[r2SCAN+rVV10] potassium sodium rhodium bromide (K2NaRhBr6) (space group P2_1/c): average volume of potassium atoms by Bader partitioning = 21.4 Å³, average volume of sodium atoms by Bader partitioning = 9.3 Å³, average volume of rhodium atoms by Bader partitioning = 14.6 Å³, average volume of bromine atoms by Bader partitioning = 36.4 Å³
[r2SCAN] intermetallic TiPd3Al2 (space group P4/mmm): average volume of titanium atoms by Bader partitioning = 11.2 Å³, average volume of palladium atoms by Bader partitioning = 21.4 Å³, average volume of aluminum atoms by Bader partitioning = 6.3 Å³
[r2SCAN] lithium yttrium uranium selenide (Li3Y2USe6) (space group C2/m): average volume of lithium atoms by Bader partitioning = 4.2 Å³, average volume of yttrium atoms by Bader partitioning = 15.1 Å³, average volume of uranium atoms by Bader partitioning = 22.0 Å³, average volume of selenium atoms by Bader partitioning = 36.8 Å³
[r2SCAN] intermetallic W5RuPt4 (space group P4/mmm): average volume of tungsten atoms by Bader partitioning = 13.8 Å³, average volume of ruthenium atoms by Bader partitioning = 14.7 Å³, average volume of platinum atoms by Bader partitioning = 17.0 Å³
[r2SCAN] MgCa2TeO6 (space group P2_1/c): average volume of calcium atoms by Bader partitioning = 11.5 Å³, average volume of magnesium atoms by Bader partitioning = 4.6 Å³, average volume of tellurium atoms by Bader partitioning = 8.2 Å³, average volume of oxygen atoms by Bader partitioning = 13.5 Å³
[r2SCAN+U] Na2FeO4 (space group Cmcm): average volume of sodium atoms by Bader partitioning = 8.6 Å³, average volume of iron atoms by Bader partitioning = 7.6 Å³, average volume of oxygen atoms by Bader partitioning = 17.2 Å³
[r2SCAN] intermetallic Ti4CoSn (space group P4/mcc): average volume of titanium atoms by Bader partitioning = 14.0 Å³, average volume of cobalt atoms by Bader partitioning = 20.3 Å³, average volume of tin atoms by Bader partitioning = 26.3 Å³
[r2SCAN] calcium bismuth ruthenium oxide (CaBi3Ru4O14) (space group C2): average volume of calcium atoms by Bader partitioning = 11.6 Å³, average volume of bismuth atoms by Bader partitioning = 16.5 Å³, average volume of ruthenium atoms by Bader partitioning = 10.7 Å³, average volume of oxygen atoms by Bader partitioning = 12.0 Å³
[r2SCAN] ScK2Te3O12 (space group R-3m): average volume of potassium atoms by Bader partitioning = 23.5 Å³, average volume of scandium atoms by Bader partitioning = 8.2 Å³, average volume of tellurium atoms by Bader partitioning = 8.4 Å³, average volume of oxygen atoms by Bader partitioning = 15.7 Å³
[r2SCAN] Hf(SO4)2 (space group Pnma): average volume of hafnium atoms by Bader partitioning = 9.8 Å³, average volume of sulfur atoms by Bader partitioning = 3.3 Å³, average volume of oxygen atoms by Bader partitioning = 13.9 Å³
[r2SCAN] Gd3Ni8Al (space group P63/mmc): average volume of gadolinium atoms by Bader partitioning = 16.4 Å³, average volume of nickel atoms by Bader partitioning = 14.7 Å³, average volume of aluminum atoms by Bader partitioning = 9.6 Å³
[r2SCAN] Ra2PtH4 (space group I4/mmm): average volume of radium atoms by Bader partitioning = 30.0 Å³, average volume of platinum atoms by Bader partitioning = 32.6 Å³, average volume of hydrogen atoms by Bader partitioning = 10.2 Å³
[r2SCAN] NiAg2GeS4 (space group P1): average volume of silver atoms by Bader partitioning = 21.3 Å³, average volume of nickel atoms by Bader partitioning = 13.0 Å³, average volume of germanium atoms by Bader partitioning = 13.2 Å³, average volume of sulfur atoms by Bader partitioning = 24.4 Å³
[r2SCAN] CoCsIO6 (space group P312): average volume of cesium atoms by Bader partitioning = 36.9 Å³, average volume of cobalt atoms by Bader partitioning = 6.8 Å³, average volume of iodine atoms by Bader partitioning = 8.9 Å³, average volume of oxygen atoms by Bader partitioning = 14.7 Å³
[r2SCAN+rVV10] strontium platinum arsenide (Sr2PtAs3) (space group Fmmm): average volume of strontium atoms by Bader partitioning = 19.0 Å³, average volume of platinum atoms by Bader partitioning = 28.2 Å³, average volume of arsenic atoms by Bader partitioning = 26.9 Å³
[r2SCAN] lithium mercury iridium oxide (Li2Hg2IrO6) (space group C2/m): average volume of lithium atoms by Bader partitioning = 2.9 Å³, average volume of mercury atoms by Bader partitioning = 21.4 Å³, average volume of iridium atoms by Bader partitioning = 10.9 Å³, average volume of oxygen atoms by Bader partitioning = 13.3 Å³
[r2SCAN] neptunium rhodium silicide (NpRh2Si2) (space group I4/mmm): average volume of neptunium atoms by Bader partitioning = 19.8 Å³, average volume of rhodium atoms by Bader partitioning = 18.0 Å³, average volume of silicon atoms by Bader partitioning = 13.7 Å³
[r2SCAN+rVV10] C32H28Cl2CuN4 (space group P-1): average volume of nitrogen atoms by Bader partitioning = 11.4 Å³, average volume of hydrogen atoms by Bader partitioning = 6.3 Å³, average volume of copper atoms by Bader partitioning = 11.9 Å³, average volume of carbon atoms by Bader partitioning = 10.6 Å³, average volume of chlorine atoms by Bader partitioning = 33.4 Å³
[r2SCAN+U] calcium silver cobalt fluoride (CaAg2CoF6) (space group P2_1/c): average volume of silver atoms by Bader partitioning = 19.0 Å³, average volume of calcium atoms by Bader partitioning = 11.3 Å³, average volume of cobalt atoms by Bader partitioning = 9.0 Å³, average volume of fluorine atoms by Bader partitioning = 13.3 Å³
[r2SCAN] intermetallic La2ScPt3Ga4 (space group P-4m2): average volume of lanthanum atoms by Bader partitioning = 21.9 Å³, average volume of scandium atoms by Bader partitioning = 12.2 Å³, average volume of platinum atoms by Bader partitioning = 26.5 Å³, average volume of gallium atoms by Bader partitioning = 17.1 Å³
[r2SCAN+rVV10] lithium lead bismuth chloride (LiPbBiCl6) (space group P-31c): average volume of lithium atoms by Bader partitioning = 3.7 Å³, average volume of lead atoms by Bader partitioning = 24.4 Å³, average volume of bismuth atoms by Bader partitioning = 20.2 Å³, average volume of chlorine atoms by Bader partitioning = 32.4 Å³
[r2SCAN+rVV10] C12H20MgN2 (space group P-1): average volume of nitrogen atoms by Bader partitioning = 14.9 Å³, average volume of hydrogen atoms by Bader partitioning = 7.2 Å³, average volume of magnesium atoms by Bader partitioning = 6.4 Å³, average volume of carbon atoms by Bader partitioning = 10.2 Å³
[r2SCAN] sodium lithium lead oxide (Na2Li2PbO4) (space group C2/m): average volume of sodium atoms by Bader partitioning = 9.0 Å³, average volume of lithium atoms by Bader partitioning = 3.0 Å³, average volume of lead atoms by Bader partitioning = 14.1 Å³, average volume of oxygen atoms by Bader partitioning = 18.3 Å³
[r2SCAN+rVV10] Sn2Cd2SbP3 (space group C2): average volume of cadmium atoms by Bader partitioning = 22.7 Å³, average volume of tin atoms by Bader partitioning = 24.2 Å³, average volume of antimony atoms by Bader partitioning = 37.2 Å³, average volume of phosphorus atoms by Bader partitioning = 29.0 Å³
[r2SCAN+rVV10] TbScSb (space group P4/nmm): average volume of terbium atoms by Bader partitioning = 21.9 Å³, average volume of scandium atoms by Bader partitioning = 15.5 Å³, average volume of antimony atoms by Bader partitioning = 38.9 Å³
[r2SCAN+U] Rb3CrF6 (space group Fm-3m): average volume of rubidium atoms by Bader partitioning = 26.3 Å³, average volume of chromium atoms by Bader partitioning = 7.4 Å³, average volume of fluorine atoms by Bader partitioning = 16.3 Å³
[r2SCAN] BiSc6P2Se3 (space group C2/m): average volume of scandium atoms by Bader partitioning = 11.4 Å³, average volume of bismuth atoms by Bader partitioning = 35.5 Å³, average volume of phosphorus atoms by Bader partitioning = 28.6 Å³, average volume of selenium atoms by Bader partitioning = 30.4 Å³
[r2SCAN] Co6ScGe4Si2 (space group P6/mmm): average volume of scandium atoms by Bader partitioning = 10.2 Å³, average volume of cobalt atoms by Bader partitioning = 11.4 Å³, average volume of germanium atoms by Bader partitioning = 15.0 Å³, average volume of silicon atoms by Bader partitioning = 11.5 Å³
[r2SCAN] scandium nickel germanide (ScNi4Ge2) (space group P4_2/mnm): average volume of scandium atoms by Bader partitioning = 11.0 Å³, average volume of nickel atoms by Bader partitioning = 12.3 Å³, average volume of germanium atoms by Bader partitioning = 16.0 Å³
[r2SCAN] Mo2Sc2Ge2C (space group C2/m): average volume of scandium atoms by Bader partitioning = 11.2 Å³, average volume of molybdenum atoms by Bader partitioning = 17.0 Å³, average volume of germanium atoms by Bader partitioning = 22.3 Å³, average volume of carbon atoms by Bader partitioning = 14.2 Å³
[r2SCAN] Y2Mg2Zn15 (space group R-3m): average volume of yttrium atoms by Bader partitioning = 16.9 Å³, average volume of magnesium atoms by Bader partitioning = 6.2 Å³, average volume of zinc atoms by Bader partitioning = 17.2 Å³
[r2SCAN] Pt5Ag3 (space group Amm2): average volume of platinum atoms by Bader partitioning = 16.7 Å³, average volume of silver atoms by Bader partitioning = 14.5 Å³